First-principles data

Task: estimate the hybrid DFT (HSE06) result for a manganese-on-gallium substitution in Ga₃AlP₄ in P-43m, cubic (chemically ordered alloy).
Answer: r_min(Mn–P), charge state q = +1 2.37 Å, manganese displacement from the lattice site in the +1 charge state 0.05 Å, r_min(Mn–P), charge state q = 0 2.40 Å, manganese displacement from the lattice site in the 0 charge state 0.00 Å, r_min(Mn–P), charge state q = -1 2.43 Å and manganese displacement from the lattice site in the -1 charge state 0.00 Å